Simulation summary

cubic diamond (C), N-Ge pair (NC–GeC), charge 0, spin 1/2, about Cs symmetry, nucleus: C with 3 C at 1.49 Å, with the most spin / DD-PBE0 on HSE06 geometries / isotropic HFCC for ¹³C 168 MHz / dipolar ¹³C hyperfine coupling constant T (A∥ = a_iso + 2T) 66.9 MHz / spin density integrated over the atom's Voronoi cell 0.558 electrons
4H-SiC (P63mc), Ga on Si's site next to Mg on Si's site, 4H polytype, charge -1, spin 1, on the hexagonal site of Si and the quasi-cubic site of Si, about C1 symmetry, nucleus: C with 3 Si at 1.82 to 1.84 Å and 1 Mg at 2.10 Å, 3.33 Å from the atom with the most spin / DD-PBE0 on HSE06 geometries (remark: the ground state is unsure) / isotropic HFCC for ¹³C 6.58 MHz / dipolar ¹³C hyperfine coupling constant T (A∥ = a_iso + 2T) 4.11 MHz / spin density integrated over the atom's Voronoi cell 0.089 electrons